{"formula": "zinc selenide (ZnSe₇)", "sg": "C2", "xc": "r2SCAN+rVV10", "hot-electron polar optical phonon emission time [fs]": 26.8, "power loss per hot electron to polar optical phonons [eV/ps]": 0.442, "effective mass m* of hot electrons [mₑ]": 0.930, "1/ε∞ − 1/ε_0 entering the cooling rate": 0.0208}
{"formula": "Zn₂GaSbN₄", "sg": "Pc", "xc": "DFT-r2SCAN", "hot-electron polar optical phonon emission time [fs]": 17.9, "power loss per hot electron to polar optical phonons [eV/ps]": 4.234, "effective mass m* of hot electrons [mₑ]": 0.153, "hot-hole Fröhlich scattering time for phonon emission [fs]": 6.5, "Fröhlich cooling rate of a hot hole [eV/ps]": 11.582, "hot-hole effective mass [mₑ]": 1.555}